With rev-vdW-DF2, we obtain for Ga$_{4}$TeSe$_{2}$S in P3m1, No. 156 a volume of 25.6 Å³ per atom.
Calculations on Pb$_{4}$SnSe$_{2}$Te$_{3}$ in R$\bar{3}$m, No. 166 (biaxially strained by +0.75% in the (0001) plane) with GFN1-xTB (tight binding) yield a volume of 27.6 Å³ per atom.